{"compound": "Sc4Rh7Ge6", "space_group": "Im-3m", "method": "r²SCAN", "remark": "without LO-TO splitting", "ω_max(Γ) [cm^-1]": 276}
{"compound": "YScSi4CN6", "space_group": "P63mc", "method": "r²SCAN", "remark": "has imaginary modes; without LO-TO splitting", "ω_max(Γ) [cm^-1]": 993}
{"compound": "β′-AgZn", "method": "r²SCAN", "remark": "without LO-TO splitting", "ω_max(Γ) [cm^-1]": 155}
{"compound": "9R perovskite barium metasilicate", "method": "r²SCAN", "remark": "without LO-TO splitting", "ω_max(Γ) [cm^-1]": 802}
{"compound": "YNbO₄ (yttrium niobate)", "space_group": "I4₁/amd", "lab value": "YNbO4 (M fergusonite (monoclinic), C2/c): highest zone-centre phonon 832 cm⁻¹ (Raman-active modes only, Raman spectroscopy)", "method": "r²SCAN", "remark": "without LO-TO splitting", "ω_max(Γ) [cm^-1]": 907}
{"compound": "As₂Se₅ (arsenic pentaselenide)", "space_group": "Fdd2", "method": "r2SCAN+rVV10", "remark": "without LO-TO splitting", "ω_max(Γ) [cm^-1]": 299}
{"compound": "Na₄Mg₃H₁₀", "space_group": "I4/mmm", "method": "r²SCAN", "remark": "has imaginary modes; without LO-TO splitting", "ω_max(Γ) [cm^-1]": 1513}
{"compound": "Fe(NH₃)₂C₂O₄", "space_group": "C2/c", "method": "r2SCAN+U+rVV10", "remark": "without LO-TO splitting", "ω_max(Γ) [cm^-1]": 3487}
{"compound": "Ga2CrMoO6", "space_group": "C2/c", "method": "r2SCAN+U", "remark": "without LO-TO splitting", "ω_max(Γ) [cm^-1]": 736}
{"compound": "Ac₂GeCl₂", "space_group": "P3̄m1", "method": "r2SCAN+rVV10", "remark": "without LO-TO splitting", "ω_max(Γ) [cm^-1]": 191}
{"compound": "bismuth iridate pyrochlore", "method": "r²SCAN", "remark": "has imaginary modes; without LO-TO splitting", "ω_max(Γ) [cm^-1]": 654}
{"compound": "GdBi₂O₄I", "space_group": "P4/mmm", "method": "r²SCAN", "remark": "without LO-TO splitting", "ω_max(Γ) [cm^-1]": 524}